bare W(110), H2 adsorbed on a full inhibitor layer of butylphosphonic acid (bound by BuPO3H2 → PC4H10O3* + ½ H2; 5.4 per nm²), 1.48 nm² cell by optB88-vdW//r2SCAN+rVV10 (remark: r2SCAN+rVV10 missed its lab check on layers' densities and losses) → molecular adsorption energy (negative if bound) 0.09 eV
amorphous SiO2 with 4.1 OH/nm², HfI4 adsorbed on a full inhibitor layer of trimethoxy(propyl)silane (bound by Si(nPr)(OMe)3 + H* → SiC5H13O2* + CH4O; 2.8 per nm²), less one molecule per cell,, simulation cell cross-section 1.45 nm² by optB88-vdW//r2SCAN+rVV10 (remark: not checked against measurements; one patch of a glass that a learned potential made; the slab has a lower form) → molecular adsorption energy (negative if bound) -1.41 eV
amorphous HfO2 with 6.7 OH per nm², tetrakis(ethylmethylamido)hafnium adsorbed on a full inhibitor layer of acetylacetone (enol) (bound by Hacac + OH* → C5H7O2* + H2O; 3.3 per nm²), less one molecule per cell,, 1.19 nm² cell by optB88-vdW//r2SCAN+rVV10 (remark: not checked against measurements; crowded by its periodic images; one patch of a glass that a learned potential made) → molecular adsorption energy (negative if bound) -1.33 eV
amorphous Al2O3 with 7.2 OH/nm², MoO2Cl2 adsorbed on a full inhibitor layer of aniline (bound by aniline + OH* → C6H6N* + H2O; 4.5 per nm²), simulation cell cross-section 1.11 nm² by rev-vdW-DF2//r2SCAN+rVV10 (remark: not checked against measurements; one patch of a glass that a learned potential made; the slab has a lower form) → molecular adsorption energy (negative if bound) -0.26 eV
amorphous Si3N4 with 4.3×10¹⁴ cm⁻² NH2 and 4.3×10¹⁴ cm⁻² NH, (1-ethyl-1,4-cyclohexadiene)(ethylbenzene)ruthenium adsorbed on a full inhibitor layer of butanal (bound by butanal → C4H8O*; 0.9 per nm²), simulation cell cross-section 1.16 nm² by r2SCAN+rVV10 (remark: not checked against measurements; one patch of a glass that a learned potential made; the slab has a lower form) → molecular adsorption energy (negative if bound) -1.05 eV
Ru(0001), with a quarter layer of O in hcp hollows (2×2), aniline adsorbed, 1.01 nm² cell by optB88-vdW//r2SCAN+rVV10 (remark: not checked against measurements) → molecular adsorption energy (negative if bound) -1.64 eV
bare Mo(110), tricarbonyl(cycloheptatriene)molybdenum adsorbed, 1.12 nm² cell by r2SCAN+rVV10 (remark: the adsorbed molecule has a nearly broken bond) → molecular adsorption energy (negative if bound) -5.95 eV
bare (111) face of copper, (cyclopentadienyl)tris(dimethylamido)hafnium adsorbed on a full inhibitor layer of pivalic acid (bound by tBuCOOH → C5H9O2* + ½ H2; 3.4 per nm²), simulation cell cross-section 1.48 nm² by optB88-vdW//r2SCAN+rVV10 (remark: not checked against measurements) → molecular adsorption energy (negative if bound) -0.84 eV